Calculated properties

r2SCAN gives NdYS₃ (space group Pnma) an electron effective mass for density of states calculations of 0.40 m0, a N_c at 300 K of 6.4e+18 cm^-3, a ΔE to next CB of 0.58 eV, an effective mass of a hole (m*_h) of 0.98 m0, a DOS effective mass m*_DOS (holes) of 1.9 m0 and a VB effective density of states at 300 K of 6.5e+19 cm^-3.
r2SCAN predicts that ZnPd3O6 (space group Cmmm) has an electron effective mass for density of states calculations of 0.66 m0, a N_c at 300 K of 1.4e+19 cm^-3, a ΔE to next CB of 0.27 eV, an effective mass of a hole (m*_h) of 1.3 m0, a DOS effective mass m*_DOS (holes) of 2.7 m0 and a VB effective density of states at 300 K of 1.1e+20 cm^-3.
r2SCAN+U+rVV10 predicts that FeRu₂(CO)₆Cl₆·8H₂O (space group P1̄) has an electron effective mass for density of states calculations of 11 m0, a N_c at 300 K of 9.3e+20 cm^-3, a spacing of the two lowest conduction bands in the spin channel of the CBM of 0.00 eV, an opposite-spin CB edge relative to the overall CB minimum of 0.00 eV, a DOS effective mass m*_DOS (holes) of 15 m0 and a VB effective density of states at 300 K of 1.4e+21 cm^-3.
r2SCAN gives Ca(OH)2 (space group P21/c) an electron effective mass for density of states calculations of 0.49 m0, a N_c at 300 K of 8.7e+18 cm^-3, a ΔE to next CB of 1.86 eV, an effective mass of a hole (m*_h) of 2.5 m0, a DOS effective mass m*_DOS (holes) of 6.4 m0 and a VB effective density of states at 300 K of 4e+20 cm^-3.
r2SCAN predicts that Hg₂VO₃(AsO₄) (space group Cm) has an electron effective mass for density of states calculations of 0.99 m0, a N_c at 300 K of 2.5e+19 cm^-3, a ΔE to next CB of 0.63 eV, an effective mass of a hole (m*_h) of 1.4 m0, a DOS effective mass m*_DOS (holes) of 2.5 m0 and a VB effective density of states at 300 K of 9.9e+19 cm^-3.
r2SCAN gives KH3Se2O8 (space group P21/c) an electron effective mass for density of states calculations of 0.73 m0, a N_c at 300 K of 1.6e+19 cm^-3, a ΔE to next CB of 0.50 eV, an effective mass of a hole (m*_h) of 23 m0, a DOS effective mass m*_DOS (holes) of 18 m0 and a VB effective density of states at 300 K of 1.9e+21 cm^-3.
r2SCAN gives CaTeO₄ (calcium tellurate) (space group P2₁/c) an electron effective mass for density of states calculations of 0.51 m0, a N_c at 300 K of 9.2e+18 cm^-3, a ΔE to next CB of 2.69 eV, an effective mass of a hole (m*_h) of 1.8 m0, a DOS effective mass m*_DOS (holes) of 2.2 m0 and a VB effective density of states at 300 K of 8.2e+19 cm^-3.
r2SCAN+rVV10 predicts that Rb₃Ac₂PuTe₆ (space group C2/m) has an electron effective mass for density of states calculations of 11 m0, a N_c at 300 K of 8.8e+20 cm^-3, a spacing of the two lowest conduction bands in the spin channel of the CBM of 0.00 eV, an opposite-spin CB edge relative to the overall CB minimum of 0.90 eV, an effective mass of a hole (m*_h) of 8.2 m0 and a DOS effective mass m*_DOS (holes) of 2.9 m0.
r2SCAN+rVV10 gives C₁₃H₁₀Cl₂N₂PtS (space group P1̄) an electron effective mass for density of states calculations of 13 m0, a N_c at 300 K of 1.2e+21 cm^-3, a ΔE to next CB of 0.17 eV, an effective mass of a hole (m*_h) of 8.0 m0, a DOS effective mass m*_DOS (holes) of 8.3 m0 and a VB effective density of states at 300 K of 6e+20 cm^-3.
r2SCAN predicts that Rb₂PuO₃ (space group C2/m) has an electron effective mass for density of states calculations of 12 m0, a N_c at 300 K of 1e+21 cm^-3, a spacing of the two lowest conduction bands in the spin channel of the CBM of 0.13 eV, an opposite-spin CB edge relative to the overall CB minimum of 1.12 eV, an effective mass of a hole (m*_h) of 10 m0 and a DOS effective mass m*_DOS (holes) of 8.4 m0.
r2SCAN+rVV10 gives Mg₂Al₂Te₅ (space group P3̄m1) an electron effective mass for density of states calculations of 0.94 m0, a N_c at 300 K of 2.3e+19 cm^-3, a ΔE to next CB of 0.13 eV, an effective mass of a hole (m*_h) of 1.4 m0, a DOS effective mass m*_DOS (holes) of 4.7 m0 and a VB effective density of states at 300 K of 2.6e+20 cm^-3.
r2SCAN+rVV10 predicts that Rb₂PaI₄Br₂ (space group C2/m) has an electron effective mass for density of states calculations of 13 m0, a N_c at 300 K of 1.2e+21 cm^-3, a spacing of the two lowest conduction bands in the spin channel of the CBM of 0.01 eV, a DOS effective mass m*_DOS (holes) of 21 m0, a VB effective density of states at 300 K of 2.5e+21 cm^-3 and an energy separation to the next valence band of the same spin of 1.59 eV.